Simulation summary

1. ordered In0.5Sc0.5N (P3m1): SevenNet-l3i5 (machine-learned potential) aggregate shear-wave velocity VS 3.008 km s⁻¹, Debye temperature derived from elastic moduli 413.0 K
2. C6H3Cl2NO2 (P21/m), P = 2 GPa: GW (G₀W₀@r2SCAN) theoretical smallest valence-to-conduction band gap at the same k-point 4.912 eV
3. ordered Hf0.5Ti0.5SeTe (P3m1), P = 1.5 GPa: HSE06 hybrid DFT D(E) averaged from about 0.2 eV below to about 0.2 eV above EF 0.159 states/eV per atom
4. WAs (Cmcm): r2SCAN meta-GGA D(E) averaged from about 0.4 eV below to about 0.4 eV above EF 0.512 states/eV per atom, G_Hill 89.81 GPa, Young's modulus (Voigt–Reuss–Hill average) 235.8 GPa, Poisson's ratio (Voigt–Reuss–Hill average) 0.313, polycrystalline P-wave velocity 4.934 km s⁻¹, aggregate shear-wave velocity VS 2.575 km s⁻¹
5. C4O2Se4 (P21/c), +0.75% biaxial strain in the (010) plane: r2SCAN+D4 direction-averaged hole mass mh (harmonic mean) 3.210 m_0, strain energy 0.257 meV per atom, average in-plane stress (tensile positive) 0.282 GPa
6. MgTiVO4 (Cm): r2SCAN meta-GGA (remark: not the ground state) D(E) averaged from about 0.2 eV below to about 0.2 eV above EF 0.163 states/eV per atom, near-EF spin polarization -0.18 %, highest spin magnetic moment among all atomic sites 2.205 μB
7. ordered PbS0.2Se0.4Te0.4 (R-3m), R-3m chemical order, 29% hetero-pairs: r2SCAN meta-GGA theoretical Eg 0.7 eV
8. Ta5Mo (Cmmm), P = 16 GPa: DFT (PBEsol) cell volume per atom 16 Å³ per atom